Calculations on HfTa₃CN₃ (Pm3̄m) with BEEF-vdW yield a formation energy of -1.0 eV/atom.
With PET-OMat-S (machine-learned potential), we obtain for GeV₂C₂Sn (P3m1) a formation energy of 0.7 eV/atom.
Calculations on Na₆TePo₂ (Immm) with r2SCAN+D3(BJ)-ATM (remark: doubtful: it includes the strain energy of another functional's geometry) yield a formation energy of -1.0 eV/atom.
With LAK, we obtain for Nb₂SnS₆ (P3̄m1) (remark: doubtful: it includes the strain energy of another functional's geometry) a formation energy of -0.9 eV/atom.
Calculations on NbRuCuAl (F4̄3m) with r2SCAN meta-GGA yield a formation energy of -0.4 eV/atom.
Calculations on CdHgZn₂Te₃Se (Cm) with DFT-LDA (remark: doubtful: it includes the strain energy of another functional's geometry) yield a formation energy of -0.3 eV/atom.
Calculations on ZnCdAl2I8 (P1) with SevenNet-l3i5+D3(BJ) (machine-learned potential) yield a formation energy of -0.8 eV/atom.
Calculations on NiCuIn (Amm2) with AM05 yield a formation energy of 0.0 eV/atom.
With WC, we obtain for ordered InP₀.₆Sb₀.₄ (I4̄m2) (remark: doubtful: it includes the strain energy of another functional's geometry) a formation energy of -0.1 eV/atom.
With r2SCAN meta-GGA, we obtain for Li2CaBr4 (C2/m) a formation energy of -2.1 eV/atom.
With r2SCAN meta-GGA, we obtain for CuZnHgBS₄ (I4̄) a formation energy of -0.5 eV/atom.
Calculations on IrPtAl2 (P4/mmm) with MACE-MPA-0 (machine-learned potential) yield a formation energy of -0.9 eV/atom.